DFT results

We ran r2SCAN on ZnIrHfMg (F4̄3m) (remark: without LO-TO splitting) and found that its highest Γ-point phonon frequency is 283 cm⁻¹.
When TiZnF₆ (Fm3̄m) is calculated with HSE06 (remark: without LO-TO splitting), the highest Γ-point phonon frequency is 687 cm⁻¹.
We ran r2SCAN+D3(BJ) on In₃Te₄ (R3̄m) (under uniaxial strain of +1.5% in the [11̄00] direction, other dimensions fixed) (remark: without LO-TO splitting) and found that its highest Γ-point phonon frequency is 156 cm⁻¹.
When GeSiC₂ (P4̄m2) (under 8 GPa) is calculated with r2SCAN (remark: without LO-TO splitting), the highest Γ-point phonon frequency is 829 cm⁻¹.
When Tl₂SiSe₃ (P1̄) (-2.4% (001) biaxial strain) is calculated with SevenNet-0 (machine-learned potential) (remark: without LO-TO splitting), the highest Γ-point phonon frequency is 393 cm⁻¹.
We ran PBEsol on Cu₈Ag (I4/mmm) (remark: without LO-TO splitting) and found that its highest Γ-point phonon frequency is 256 cm⁻¹.
When HgAcO₆I (P312) (+2% (101̄0) biaxial strain) is calculated with PBEsol (remark: without LO-TO splitting), the highest Γ-point phonon frequency is 676 cm⁻¹.
We ran HSE06 on Ta3MoN4 (P-6m2) (remark: without LO-TO splitting) and found that its highest Γ-point phonon frequency is 640 cm⁻¹.
When Sn₂CSi₅ (P4̄2m) is calculated with HSE06 (remark: without LO-TO splitting), the highest Γ-point phonon frequency is 569 cm⁻¹.
We ran PET-OMat-S (machine-learned potential) on MgCu2SnTe4 (I-42m) (remark: without LO-TO splitting) and found that its highest Γ-point phonon frequency is 256 cm⁻¹.
When In₄RbI₅ (I4/m) (+1.5% (001) biaxial strain) is calculated with r2SCAN (remark: without LO-TO splitting), the highest Γ-point phonon frequency is 108 cm⁻¹.
When Rb2AgRhH6 (P-3m1) is calculated with HISS (remark: without LO-TO splitting), the highest Γ-point phonon frequency is 1880 cm⁻¹.
We ran HSE06 on RuCa₄ (Pm3̄m) (remark: without LO-TO splitting) and found that its highest Γ-point phonon frequency is 203 cm⁻¹.
We ran PBEsol on HgCu₂GeSe₂Te₂ (Fmm2) (+0.8% (010) biaxial strain) (remark: without LO-TO splitting) and found that its highest Γ-point phonon frequency is 234 cm⁻¹.
When phi-AgIn2 (I4/mcm) (-3% biaxial strain in the (001) plane) is calculated with PET-MAD-S 1.6 (machine-learned potential) (remark: without LO-TO splitting), the highest Γ-point phonon frequency is 156 cm⁻¹.
We ran PBEsol on Cu₄YLa (F4̄3m) (remark: without LO-TO splitting) and found that its highest Γ-point phonon frequency is 189 cm⁻¹.